Computed values

Formula, Method, Interface energy [J/m²]
Ti3Cu4 on top of InAlAs2(001), DFT (r2SCAN), -0.27
CaSi on c-BN(001), DFT (r2SCAN), 3.11
LaPt5 on top of AlAs(110), DFT (r2SCAN), 0.39
"Pt2Si on top of Si(111), with interfacial Te", DFT (r2SCAN), 0.60
TiP on top of 6H-SiC(0001), DFT (r2SCAN), 2.27
LaNi3 on top of 6H-SiC(0001), DFT (r2SCAN), 0.93
ZrBi on top of AlN(000-1), DFT (r2SCAN), 1.80
ScRh3 on top of β-Ga2O3(100), DFT (r2SCAN), -0.80
MoIr on top of CdSe(0001), DFT (r2SCAN), 1.12
ScAs on top of ZnSe(110), DFT (r2SCAN), 0.00
Ni4B3 on Si(110), DFT (r2SCAN), 0.53
V3Pt on top of Si(001), DFT (r2SCAN), 0.89
AuSn on GaSb(001), DFT (r2SCAN), 0.53
Pt5Ga3 on top of AlGaN2(0001), DFT (r2SCAN), 1.34
Cu2Sb on top of ZnO(10-10), DFT (r2SCAN), 1.07
ScCu2Ga on top of H-terminated diamond(111), DFT (r2SCAN), 0.46
ScSi on top of CdZnTe2(110), DFT (r2SCAN), 0.01
ScNiGa2 on AlGaN2(10-10), DFT (r2SCAN), -0.57
VNi3 on top of Ge(110), DFT (r2SCAN), 0.52
MoSi2 on top of AlAs(110), DFT (r2SCAN), 1.93
TiP on top of GaSb(001), DFT (r2SCAN), 1.27
RhPb on top of BP(001), DFT (r2SCAN), 0.77
Hf on Cd2SeTe(110), DFT (r2SCAN), -0.02
Rh on top of CdTe(001), DFT (r2SCAN), 0.75